| Compound | System | Theory | Remark | Result |
|---|---|---|---|---|
| cubic diamond (carbon) | substitutional S dopant adjacent to a substitutional Mg dopant, in its lowest form at each charge | DD-r2SCAN | - | P_min (q = 0), lowest principal value of the elastic dipole tensor P_ij (P > 0 for expansion) 23.6 eV; middle principal value of the elastic dipole tensor P_ij at q = 0 (positive = expands the crystal) 59.3 eV; elastic dipole tensor, max. principal value (q = 0, > 0 for expansion) 59.3 eV |
| the aqueous equilibrium [Ce(C3H2O4)2(H2O)4]⁻ + C3H2O4²⁻ ⇌ [Ce(C3H2O4)3(H2O)2]³⁻ + 2 H2O | ligand, in any protonation state: malonate | ωB97M-V/SMD//B3LYP-D4 with no outer waters | this method missed its lab check; the method's mean absolute error on like measurements is 9.3 log units | log10 of the association constant at 25 °C 6.1; standard Gibbs energy of reaction (Δ_rG°) at 25 °C -34.7 kJ mol⁻¹ |
| α-germanium | O interstitial adjacent to a substitutional B dopant, at the measured lattice, charge -1, C1 but nearly Cs symmetry | DFT-PBEsol | - | defect bond length d_O-B from a single-k-point calculation in the 64-site supercell 1.373 Å |
| CH3CH2OH(ads) → CH3CH2O(ads) + H(ads) on MeCp-covered Ir(111) (1.9 MeCp/nm²) | 1.61 nm² cell | rev-vdW-DF2 | not checked against measurements | energy of reaction with all species adsorbed separately 0.11 eV |
| a 4-atom Mg cluster on α-cristobalite SiO2(101) with 4.9 single silanols per nm² | lowest flat-lying form | r2SCAN+rVV10 | may include a change of the surface itself | shortest Mg-Mg distance in the cluster 2.97 Å; nearest-neighbour distance to surface O 2.12 Å; sum of the Bader charges of the cluster atoms 0.48 e; net spin magnetization of the cluster by Hirshfeld partitioning 0.1 μ_B; adhesion energy relative to the free cluster frozen in its supported geometry (positive = bound) 1.07 eV |
| gas-phase dissociation MgH(NEt2)⁻ → MgH + NEt2⁻ | - | ωB97M-V//ωB97X-D3(BJ) | not checked against measurements; the ion is at best metastable | dissociation energy D_0 2.40 eV |
| c-indium sesquioxide | missing In atom adjacent to Zn incorporated on the In sublattice, on the In site with 6 O neighbours at a mean 2.18 Å and the In site with 6 O neighbours at a mean 2.19 Å, net spin 3 μB at charge +1 and 2 μB at charge 0 | DFT-r2SCAN | the same atoms are lower as another defect; the spin is unsure; such values missed their lab check | reorganisation energy λ for q = +1, starting at the q = 0 equilibrium geometry 0.37 eV; Huang–Rhys factor in charge state +1, starting from the geometry of charge state 0 9.3; effective phonon energy ħΩ in charge state +1, along the +1/0 configuration coordinate 25 meV; reorganisation energy λ for q = 0, starting at the q = +1 equilibrium geometry 0.43 eV; Huang–Rhys factor in charge state 0, starting from the geometry of charge state +1 11; effective phonon energy ħΩ in charge state 0, along the +1/0 configuration coordinate 27 meV |
| gas-phase protolysis Sn(N(CH3)2)4 + HCOOH → Sn(N(CH3)2)3(HCOO) + HN(CH3)2 | - | PBE0-D3(BJ)//ωB97X-D3(BJ) | - | ΔH_rxn at 298 K -60.1 kJ mol⁻¹ |